Calculated properties

## orthorhombic Sb₂S₃, Mo_Sb defect, substitutional on Wyckoff letter c (multiplicity 4), sulfur coordination number 5, mean neighbour distance 2.70 Å
DD-RSH-CAM results
nearest-neighbour Mo–S distance, charge state +3: 2.21 Å
Δr(Mo) from the lattice site, q = +3: 0.27 Å
nearest-neighbour Mo–S distance, charge state +2: 2.27 Å
Δr(Mo) from the lattice site, q = +2: 0.24 Å
nearest-neighbour Mo–S distance, charge state +1: 2.41 Å
Δr(Mo) from the lattice site, q = +1: 0.33 Å

## zinc-blende ZnS (F-43m), interstitial Mo
DD-RSH-CAM results
nearest-neighbour Mo–S distance, charge state +3: 2.57 Å
nearest-neighbour Mo–Zn distance, charge state +2: 2.57 Å
nearest-neighbour Mo–Zn distance, charge state +1: 2.54 Å
nearest-neighbour Mo–Zn distance, charge state 0: 2.52 Å